{"formula": "Nb4PtC2", "sg": "Cmcm, #63", "xc": "DFT (r2SCAN)", "volume [Å³/atom]": 14.2}